DFT results

Formula; Case; Functional; Remark; C_Q(⁶⁷Zn) [MHz]
amorphous InGaZnO4; "Zn atom (bonded to 4 O; 3.40 Å from the defect) at an O vacancy holding one H (charge -1; as H on metal; the missing O was bonded to 2 In, 1 Ga and 1 Zn; nearest metals In at 2.1 Å, Ga at 2.1 Å, Zn at 2.2 Å, In at 2.3 Å and Zn at 3.3 Å)"; LAK on r2SCAN geometries; "such values missed their lab check; a learned potential made the glass; it may ionize in a larger cell; metals trap two of the electrons, and in HSE06 such forms are almost never as stable as charge +1"; -17.8